Computed values

Task: estimate the DFT-r2SCAN result for LuYN2 (R-3m).
Answer: dNN(Lu–N) 2.39 Å and dNN(Y–N) 2.43 Å